[r2SCAN meta-GGA] CaEuPb2 (P4/mmm, no. 123): main component V_zz of the EFG tensor at Ca = -0.92 ×10²¹ V/m², asymmetry parameter of the electric field gradient at Ca = 0.00, magnitude of e²qQ/h at the Ca site = 0.911 MHz, frequency of the uppermost Ca NQR line = 0.195 MHz, main component V_zz of the EFG tensor at Eu = -6.58 ×10²¹ V/m², asymmetry parameter of the electric field gradient at Eu = 0.00
[r2SCAN meta-GGA] LaCu2GeN (Cmcm, no. 63): main component V_zz of the EFG tensor at N = 5.55 ×10²¹ V/m², asymmetry parameter of the electric field gradient at N = 0.25, magnitude of e²qQ/h at the N site = 2.74 MHz, frequency of the uppermost N NQR line = 2.23 MHz
[r2SCAN meta-GGA] Hf2FePdSb2 (I-42d): main component V_zz of the EFG tensor at Hf = -6.71 ×10²¹ V/m², asymmetry parameter of the electric field gradient at Hf = 0.84, magnitude of e²qQ/h at the Hf site = 547 MHz, frequency of the uppermost Hf NQR line = 108 MHz, main component V_zz of the EFG tensor at Fe = 0.40 ×10²¹ V/m², asymmetry parameter of the electric field gradient at Fe = 0.00
[r2SCAN meta-GGA] Y3Mn2C6 (P63/m, no. 176): main component V_zz of the EFG tensor at Y = 0.76 ×10²¹ V/m², asymmetry parameter of the electric field gradient at Y = 0.00
[r2SCAN meta-GGA] Sc3Ni2Ag (P4/mmm): main component V_zz of the EFG tensor at Ni = 0.26 ×10²¹ V/m², asymmetry parameter of the electric field gradient at Ni = 0.00, magnitude of e²qQ/h at the Ni site = 1.00 MHz, frequency of the uppermost Ni NQR line = 0.500 MHz, main component V_zz of the EFG tensor at Ag = -1.11 ×10²¹ V/m², asymmetry parameter of the electric field gradient at Ag = 0.00
[r2SCAN meta-GGA] Ti4SnPN2 (P-6m2): main component V_zz of the EFG tensor at Sn = -27.0 ×10²¹ V/m², asymmetry parameter of the electric field gradient at Sn = 0.00, main component V_zz of the EFG tensor at P = -2.76 ×10²¹ V/m², asymmetry parameter of the electric field gradient at P = 0.00, main component V_zz of the EFG tensor at N = -0.06 ×10²¹ V/m², asymmetry parameter of the electric field gradient at N = 0.00
[r2SCAN meta-GGA] La2Y2Mg (C2/m): main component V_zz of the EFG tensor at Mg = -1.30 ×10²¹ V/m², asymmetry parameter of the electric field gradient at Mg = 0.92, magnitude of e²qQ/h at the Mg site = 6.25 MHz, frequency of the uppermost Mg NQR line = 1.68 MHz
[r2SCAN meta-GGA] YSc4Se5 (Immm): main component V_zz of the EFG tensor at Y = -2.59 ×10²¹ V/m², asymmetry parameter of the electric field gradient at Y = 0.19
[r²SCAN+rVV10] Tl3PS4 (Pnma): main component V_zz of the EFG tensor at P = 0.67 ×10²¹ V/m², asymmetry parameter of the electric field gradient at P = 0.23
[r2SCAN meta-GGA] WAl12 (Im-3, no. 204): main component V_zz of the EFG tensor at W = 0.00 ×10²¹ V/m², main component V_zz of the EFG tensor at Al = -2.11 ×10²¹ V/m², asymmetry parameter of the electric field gradient at Al = 0.47, magnitude of e²qQ/h at the Al site = 7.47 MHz, frequency of the uppermost Al NQR line = 2.15 MHz
[r2SCAN meta-GGA] PbBAsO5 (P31): main component V_zz of the EFG tensor at Pb = -12.1 ×10²¹ V/m², asymmetry parameter of the electric field gradient at Pb = 0.26, main component V_zz of the EFG tensor at B = -0.76 ×10²¹ V/m², asymmetry parameter of the electric field gradient at B = 0.84, magnitude of e²qQ/h at the B site = 0.744 MHz, frequency of the uppermost B NQR line = 0.414 MHz
[r2SCAN meta-GGA] SrCaCuGeSi2 (Fmmm): main component V_zz of the EFG tensor at Ge = 5.68 ×10²¹ V/m², asymmetry parameter of the electric field gradient at Ge = 0.49, magnitude of e²qQ/h at the Ge site = 26.9 MHz, frequency of the uppermost Ge NQR line = 4.40 MHz, main component V_zz of the EFG tensor at Si = -2.41 ×10²¹ V/m², asymmetry parameter of the electric field gradient at Si = 0.64
[r2SCAN meta-GGA] BaCo2Si2 (I4/mmm): main component V_zz of the EFG tensor at Ba = -13.2 ×10²¹ V/m², asymmetry parameter of the electric field gradient at Ba = 0.00, magnitude of e²qQ/h at the Ba site = 75.5 MHz, frequency of the uppermost Ba NQR line = 37.7 MHz, main component V_zz of the EFG tensor at Co = -2.59 ×10²¹ V/m², asymmetry parameter of the electric field gradient at Co = 0.00
[r2SCAN meta-GGA] AgMgGaF6 (P-31c, no. 163): main component V_zz of the EFG tensor at Ga = 1.36 ×10²¹ V/m², asymmetry parameter of the electric field gradient at Ga = 0.00, magnitude of e²qQ/h at the Ga site = 5.64 MHz, frequency of the uppermost Ga NQR line = 2.82 MHz, main component V_zz of the EFG tensor at F = 7.75 ×10²¹ V/m², asymmetry parameter of the electric field gradient at F = 0.68
[r2SCAN meta-GGA] Pd3InSn2 (Cmcm, no. 63): main component V_zz of the EFG tensor at In = 7.07 ×10²¹ V/m², asymmetry parameter of the electric field gradient at In = 0.52, magnitude of e²qQ/h at the In site = 132 MHz, frequency of the uppermost In NQR line = 21.5 MHz, main component V_zz of the EFG tensor at Sn = 7.38 ×10²¹ V/m², asymmetry parameter of the electric field gradient at Sn = 0.43
[r2SCAN meta-GGA] YCu2GeSi (I4mm): main component V_zz of the EFG tensor at Ge = 3.39 ×10²¹ V/m², asymmetry parameter of the electric field gradient at Ge = 0.00, magnitude of e²qQ/h at the Ge site = 16.1 MHz, frequency of the uppermost Ge NQR line = 2.68 MHz, main component V_zz of the EFG tensor at Si = 2.04 ×10²¹ V/m², asymmetry parameter of the electric field gradient at Si = 0.00
[r2SCAN meta-GGA] B20 PtGa: main component V_zz of the EFG tensor at Ga = -4.50 ×10²¹ V/m², asymmetry parameter of the electric field gradient at Ga = 0.00, magnitude of e²qQ/h at the Ga site = 18.6 MHz, frequency of the uppermost Ga NQR line = 9.29 MHz
[r²SCAN+rVV10] SrBiCuSe3 (P21/m, no. 11): main component V_zz of the EFG tensor at Sr = 1.55 ×10²¹ V/m², asymmetry parameter of the electric field gradient at Sr = 0.29, magnitude of e²qQ/h at the Sr site = 11.4 MHz, frequency of the uppermost Sr NQR line = 1.89 MHz, main component V_zz of the EFG tensor at Bi = -12.4 ×10²¹ V/m², asymmetry parameter of the electric field gradient at Bi = 0.24
[r2SCAN meta-GGA] La2Pd3InGe4 (P-4m2): main component V_zz of the EFG tensor at La = 5.66 ×10²¹ V/m², asymmetry parameter of the electric field gradient at La = 0.45, magnitude of e²qQ/h at the La site = 28.2 MHz, frequency of the uppermost La NQR line = 5.92 MHz, main component V_zz of the EFG tensor at In = -5.98 ×10²¹ V/m², asymmetry parameter of the electric field gradient at In = 0.00
[r²SCAN+rVV10] Ca3BiP (P2/m, no. 10): main component V_zz of the EFG tensor at Bi = -17.3 ×10²¹ V/m², asymmetry parameter of the electric field gradient at Bi = 0.76, magnitude of e²qQ/h at the Bi site = 177 MHz, frequency of the uppermost Bi NQR line = 28.0 MHz, main component V_zz of the EFG tensor at P = -3.06 ×10²¹ V/m², asymmetry parameter of the electric field gradient at P = 0.85
[r²SCAN+rVV10] La5GaTe4 (I4/m, no. 87): main component V_zz of the EFG tensor at Ga = 2.48 ×10²¹ V/m², asymmetry parameter of the electric field gradient at Ga = 0.00, magnitude of e²qQ/h at the Ga site = 10.2 MHz, frequency of the uppermost Ga NQR line = 5.12 MHz, main component V_zz of the EFG tensor at Te = 3.81 ×10²¹ V/m², asymmetry parameter of the electric field gradient at Te = 0.38
[r2SCAN meta-GGA] LaPd2Al (P63/mmc): main component V_zz of the EFG tensor at La = -10.5 ×10²¹ V/m², asymmetry parameter of the electric field gradient at La = 0.00, magnitude of e²qQ/h at the La site = 52.3 MHz, frequency of the uppermost La NQR line = 11.2 MHz, main component V_zz of the EFG tensor at Pd = 8.56 ×10²¹ V/m², asymmetry parameter of the electric field gradient at Pd = 0.00
[r²SCAN+rVV10] Y4Bi2Sb (I-42d, no. 122): main component V_zz of the EFG tensor at Y = 0.57 ×10²¹ V/m², asymmetry parameter of the electric field gradient at Y = 0.87, main component V_zz of the EFG tensor at Bi = 16.4 ×10²¹ V/m², asymmetry parameter of the electric field gradient at Bi = 0.23, magnitude of e²qQ/h at the Bi site = 168 MHz, frequency of the uppermost Bi NQR line = 27.8 MHz
[r²SCAN+rVV10] RbInCl2F2 (P4/mmm, no. 123): main component V_zz of the EFG tensor at F = 13.5 ×10²¹ V/m², asymmetry parameter of the electric field gradient at F = 0.05